HSE06 on r2SCAN geometries gives an In atom (bonded to 5 O; 3.08 Å from the defect) at interstitial H (charge -1; as H on metal; nearest metals Zn at 1.6 Å, Ga at 1.8 Å, Ga at 2.7 Å, In at 3.1 Å and Ga at 3.3 Å) in amorphous InGaZnO₄ (remark: such values missed their lab check, which had only other elements; a learned potential made the glass; usually not the lowest form at this charge) a ¹¹⁵In NQCC (C_Q) of -229 MHz.